Simulation summary

compound & space group & method & maximum-to-median ratio of the three principal plasma frequencies \\
\hline
Cs2PdSn6 intermetallic & No. 189 & derived from a sum over the Fermi surface (r²SCAN on LDA's structure, without spin-orbit coupling) & 4.6 \\
ScHfI6 & R-3 & r²SCAN+rVV10 & 9.8 \\
calcium iridium nitride (Ca4IrN3) & No. 11 & PBEsol & 19.5 \\
Y6C3I7 & Cm & PBE & 6.5 \\
Y3IrBr3 & P21/m & r²SCAN+rVV10 & 1.9 \\
Y8C3I9 & C2/m & derived from a sum over the Fermi surface (r²SCAN on LDA's structure, without spin-orbit coupling) & 5.4 \\